Q: What does RPBE//rev-vdW-DF2 give for the reaction Ru(Me-amd)2(CO)2* → Ru(CH3NC(CH3)NCH2)(Me-amd)(CO)2* + H* on Ru(0001) precovered with 15.7 Zn per nm² (1.59 nm² cell, Me-amd: N,N'-dimethylacetamidinate) (remark: the reactant is unbound in this method, so this means little)?
A: The activation barrier relative to the adsorbed reactant is 1.44 eV.

Task: estimate the rev-vdW-DF2 result for the dissociation of adsorbed Mo(C6H6)2 to adsorbed Mo(C6H6) and C6H6 on the Mo(321) surface with CO preadsorbed at a coverage of 6.6 nm⁻² (lateral cell area: 1.67 nm²) (remark: this method missed its lab check on clean surfaces' barriers; a bond is so stretched that an adsorbate may be little more than its pieces; the saddle has no imaginary mode on a rigid slab; a lower path may have been missed).
Answer: activation barrier relative to the adsorbed reactant 0.61 eV

Task: estimate the r²SCAN+rVV10//rev-vdW-DF2 result for the reaction Rh(EtCp)(chd)* → Rh(cyclo[CH2CHCHCHCHCH])(EtCp)* + H* on Rh(111) precovered with 1.3 (EtCp) per nm² (1.57 nm² cell, chd: 1,3-cyclohexadiene) (remark: the same calculation in rev-vdW-DF2 missed its lab check on clean surfaces' barriers; the slab's lower magnetic state isn't used).
Answer: activation barrier relative to the adsorbed reactant 0.77 eV and ΔE_a,app (covered − clean), with gas-phase reference states 0.32 eV

Q: What does r²SCAN+rVV10//rev-vdW-DF2 give for Si3H8* dissociation into SiH3SiHSiH3* and H* on the Si-terminated (112) surface of tetragonal WSi2 with 6.4 preadsorbed Br atoms per nm² (lateral cell area: 1.24 nm²) (remark: the same calculation in rev-vdW-DF2 missed its lab check on clean surfaces' barriers; the surface itself rearranges; the layer has a lower arrangement that the search missed; the layer rearranges into a higher form than its reference, and a lower one may exist)?
A: The activation barrier relative to the adsorbed reactant is 1.00 eV.

Task: estimate the RPBE//rev-vdW-DF2 result for the reaction Al(CH3CH(CH2)CH3)I2* → AlI2* + CH3CH(CH2)CH3* on Al/Cu-terminated θ-CuAl2(101).
Answer: activation barrier relative to the adsorbed reactant 0.86 eV and saddle-point energy with respect to the gaseous reactant 0.20 eV

Q: What does optB88-vdW//rev-vdW-DF2 give for the reaction SiH3CH3* → SiH2CH3* + H* on Ni/Si-terminated NiSi(111) precovered with 1.9 (Cp) per nm² (1.54 nm² cell) (remark: the same calculation in rev-vdW-DF2 missed its lab check on clean surfaces' barriers; an adsorbed state may be short-lived)?
A: The activation barrier relative to the adsorbed reactant is 0.37 eV.

Q: What does r²SCAN+rVV10//rev-vdW-DF2 give for the reaction Al(N(CH3)2)2(acac)* → Al(N(CH3)2)(acac)* + N(CH3)2* on Al/Cu-terminated η2-CuAl(001) (axes b < c < a) (acac: acetylacetonate) (remark: the same calculation in rev-vdW-DF2 missed its lab check)?
A: The activation barrier relative to the adsorbed reactant is 0.62 eV and the saddle-point energy with respect to the gaseous reactant is -2.77 eV.

Task: estimate the rev-vdW-DF2 result for the reaction Ni(CH2CHCH2)(Cp)* → Ni(cyclo[CCHCHCHCH])(CH2CHCH2)* + H* on Si-terminated NiSi2(111) precovered with 5.2 H per nm² (1.15 nm² cell) (remark: this method missed its lab check on clean surfaces' barriers; DFT didn't follow the whole path).
Answer: activation barrier relative to the adsorbed reactant 0.90 eV, saddle-point energy with respect to the gaseous reactant -0.65 eV and ΔE_a,app (covered − clean), with gas-phase reference states 0.08 eV

Task: estimate the rev-vdW-DF2 result for ScI3* → ScI2* + I* on Al/Sc-terminated Al3Sc(111) with 8.6 preadsorbed CH3 per nm² (lateral cell area: 1.16 nm²) (remark: this method missed its lab check on clean surfaces' barriers).
Answer: activation barrier relative to the adsorbed reactant 1.65 eV and saddle-point energy with respect to the gaseous reactant 0.15 eV

Q: What does optB88-vdW//rev-vdW-DF2 give for the reaction CoCp(CO)2* → Co(cyclo[CCHCHCHCH])(CO)2* + H* on Si-terminated CoSi2(111) precovered with 3.4 (Cp) per nm² (lateral cell area: 1.49 nm²) (remark: the same calculation in rev-vdW-DF2 missed its lab check on clean surfaces' barriers; the barrier may be far too high, as the path may not begin at the reactant's lowest pose; the surface itself rearranges; the layer rearranges into a higher form than its reference, and a lower one may exist; the search may have missed a lower arrangement of the layer)?
A: The activation barrier relative to the adsorbed reactant is 2.03 eV and the saddle-point energy with respect to the gaseous reactant is 1.19 eV.

Q: What does optB88-vdW//rev-vdW-DF2 give for the reaction iPr-dad* → CH3CH(CH3)NCHCH* + CH3CH(CH3)N* on Al-terminated NiAl(100) (iPr-dad: 1,4-diisopropyl-1,4-diazabutadiene) (remark: the same calculation in rev-vdW-DF2 missed its lab check)?
A: The activation barrier relative to the adsorbed reactant is 0.59 eV and the saddle-point energy with respect to the gaseous reactant is -3.75 eV.

Q: What does rev-vdW-DF2 give for the reaction Ir(C2H4)2(acac)* → Ir(CH3C(O)CC(CH3)O)(C2H4)2* + H* on Ir(111) precovered with 6.2 CH3 per nm² (1.61 nm² cell, acac: acetylacetonate) (remark: this method missed its lab check on clean surfaces' barriers)?
A: The activation barrier relative to the adsorbed reactant is 1.35 eV and the saddle-point energy with respect to the gaseous reactant is 0.63 eV.

Task: estimate the r²SCAN+rVV10//rev-vdW-DF2 result for the reaction SiCl4* → SiCl3* + Cl* on Si-terminated Mo3Si(110) precovered with 16.3 O per nm² (1.35 nm² cell) (remark: the same calculation in rev-vdW-DF2 missed its lab check on clean surfaces' barriers; the surface itself rearranges; the layer rearranges into a lower form than its reference; the barrier may be too high, as the path starts above the reactants' lowest state; counts from the reactant's rearranged layer; the top may be too high, as its layer is in a higher form than the reactant's; the search may have missed a lower arrangement of the layer; may include a further rebuilding of the surface; the barrier may be too low, as DFT didn't follow the whole path; a lower path may have been missed).
Answer: activation barrier relative to the adsorbed reactant 1.57 eV

Q: What does optB88-vdW//rev-vdW-DF2 give for the reaction SiHCl3* → SiCl3* + H* on Si-terminated PtSi(011) (axes b < a < c) precovered with 3.8 CH2CHCH2 per nm² (lateral cell area: 1.58 nm²) (remark: the same calculation in rev-vdW-DF2 missed its lab check on clean surfaces' barriers; the barrier may be too high, as the path starts above the reactants' lowest state)?
A: The activation barrier relative to the adsorbed reactant is 0.90 eV and the saddle-point energy with respect to the gaseous reactant is 0.30 eV.

Task: estimate the optB88-vdW//rev-vdW-DF2 result for the reaction MoH2(cyclo[CCHCHCHCH])(Cp)* → MoH2(Cp)* + cyclo[CCHCHCHCH]* on Si-terminated Mo5Si3(110) (remark: the same calculation in rev-vdW-DF2 missed its lab check).
Answer: activation barrier relative to the adsorbed reactant 0.45 eV

Q: What does optB88-vdW//rev-vdW-DF2 give for the reaction CCNH* → CCN* + H* on Pt(111) (remark: the same calculation in rev-vdW-DF2 missed its lab check)?
A: The activation barrier relative to the adsorbed reactant is 1.02 eV.